crystal, space group, system, method, remark, conduction-band effective mass [m0]
In2Ga2SSe3, -, "sheet, +0.75% biaxial strain in its plane", PBE, -, 0.20
In3GaAl2N6, Cm, -, revPBE, -, 0.13
Ba2PbZrO6, P4/mmm, -, PBEsol, -, 0.30
In2AsAlN4, I-4, -, LAK, -, 0.62
Ga4TeSe3, P3m1, at 4 GPa, PBE, -, 0.28
Li5TaSe5, C2/m, -, LAK, doubtful, 0.44
InGa3Al2P6, P3m1, -, AM05, -, 0.18
Ba2TiSnO6, Fm-3m, -, vdW-DF-C09, -, 0.45
InGa7P8, P3m1, +1% biaxial strain in the (0001) plane, LDA, -, 0.17
RbAgBi2O4, C2, -, PBE, -, 0.75
VLiI2F, P2/m, -, PBEsol, -, 1.20
GeSiO4, C2, "+1.5% uniaxial strain along [100], other dimensions held", PBEsol, -, 0.59